DFT results

crystal & symmetry & case & functional & result \\
\hline
AgInSnS4 & Imma & calculated at 600 K & r²SCAN & percentage ratio of third-order to harmonic forces under classical thermal sampling 27; 4ph percentage of the scattering rate of heat-carrying modes 19; percentage of lattice thermal conductivity from wave-like tunnelling 22 \\
Na3Ca3AlSb4 & P6_3mc & - & r2SCAN+rVV10 & u_rms,∥c(Sb, 298 K) 0.121 Å; Sb RMS displacement ⊥ c at 298 K 0.109 Å \\
Sc8As4S3 & C2/m & - & r²SCAN & intrinsic resistivity at 300 K 45.0 μΩ-cm \\
Sb5Se8 & F-43m & - & r2SCAN+rVV10 & N(EF) including spin-orbit coupling 0.42 per eV per atom \\